First-principles data

Ba2O6RuTa in No. 123 by r2SCAN meta-GGA -> volume 13.4 Å³/atom
S3Sb4Se3 in No. 11, +1% biaxial strain in the (001) plane by r2SCAN+D3(BJ) -> lattice constant a 11.47 Å, lattice constant b 3.949 Å, lattice constant c 11.64 Å, density 5.166 g/cm³, mean distance to the nearest neighbour 2.562 Å, shortest distance from Sb to its first shell of neighbours 2.462 Å
HgSTeZn in No. 25 by Stillinger-Weber (force field) -> lowest optical phonon at the zone centre (negative if imaginary) 83.53 cm⁻¹
CNTi2 in No. 123 by DFT (PBEsol) (remark: without LO-TO splitting) -> highest zone-center phonon frequency 614 cm-1
CoSi in No. 194 by revPBE -> formation energy 0.13 eV/atom; vs experiment: CoSi (P213): formation enthalpy = -100 kJ/mol (298 K)
GeO8SiZr2 in No. 143 by DFT (PBEsol) -> lattice constant a 5.861 Å, lattice constant c 9.675 Å, density 2.372 g/cm³, mean distance to the nearest neighbour 1.728 Å, shortest distance from Ge to its first shell of neighbours 1.741 Å, longest distance from Ge to its first shell of neighbours 1.742 Å
CoMnNi2 in No. 47, -4.5% uniaxial strain along [001] by DFT (PBE) -> density of states within about 0.4 eV of the Fermi level 1.274 states/eV per atom, largest spin moment on one atom 2.981 μB, energy relative to the unstrained cell 21.05 meV/atom, uniaxial stress, positive in tension -14.06 GPa
SnWO3, sheet by WC -> density of states within about 0.2 eV of the Fermi level 0.552 states/eV per atom
As4S4SeTe in No. 44, -3% uniaxial strain along [100] by rev-vdW-DF2 -> energy relative to the unstrained cell 6.155 meV/atom, uniaxial stress, positive in tension -2.495 GPa
CdLaNi in No. 62 by DFT (PBE) -> largest spin moment on one atom 0.000 μB
GaInN2 in No. 115 by DFT (PBEsol) (remark: without LO-TO splitting) -> highest zone-center phonon frequency 611 cm-1
HfSnSe4, sheet by HSEsol -> electron affinity 6.21 eV